CsCl-type MgO, pressure: 4 GPa / DFT-PBEsol / me*: 0.29 m_0
calcium magnesium tin oxide (CaMgSn2O6) (space group Pmn2_1, #31), with the lattice vectors of CaMgTi2O6 / DFT (r2SCAN) / me*: 0.37 m_0
Na3BrI2 (space group Cm), P1 order / DFT (LDA) / me*: 0.36 m_0
Cs2InF5 (space group P4/mmm) / DFT-PBEsol / me*: 0.60 m_0
Pb3ZnS2Se2 (space group P3m1) / DFT-PBEsol / me*: 0.48 m_0
4H-GaSe / rev-vdW-DF2 / me*: 0.10 m_0 [lab value: GaSe (hexagonal, P63/mmc): electron mass 1.6 m_e (along c)]
barium lead molybdenum oxide (Ba2PbMoO6) (space group I4/m, #87) / DFT (r2SCAN) (remark: doubtful) / me*: 2.16 m_0
C6H9N5Pd (space group P-1, #2), pressure: 4 GPa / rVV10 (remark: doubtful) / me*: 3.99 m_0
BaYLiSSe2 (space group Cmcm, #63), with the lattice vectors of BaScLiSSe2 / DFT (r2SCAN) / me*: 0.44 m_0
Au2B2S2TeSe (space group C2) / DFT-PBEsol (remark: doubtful: the gap is so narrow that the bands may be inverted) / me*: 0.19 m_0
InGa5Al2As8 (space group C2), at 1.5 GPa / GLLB-SC / me*: 0.08 m_0
MgPb3TeS2Se (space group P1, #1) / DFT-PBEsol / me*: 0.23 m_0